Compound, Space group, Case, Method, Remark, Binding energy of one added Ni atom [eV]
Pd5Al2Si, Pbam, interstitial Ni, r2SCAN, "for that concentration alone, with the framework broken", -1.69